Compound  Case  Method  Remark  Bader charge on Zn in the ground state [e]  Zn Bader charge (core-hole state, incl. hole charge) [e]  Initial-state Zn 2p3/2 CLS range over like atoms (max − min) [eV]
hydroxylated wz-ZnO(0001) (5.6 μ-OH nm⁻²)  surface Zn atom (bonded to 4 O; 1.2 Å below the adsorbate-free surface's top heavy atom; one of 3 alike) beside reacted B2H6 (rearranged), coverage 0.92 per nm²  r2SCAN on r2SCAN+rVV10 geometries  the slab has an unscreened polarization field; other products may be lower  1.29  1.87  0.23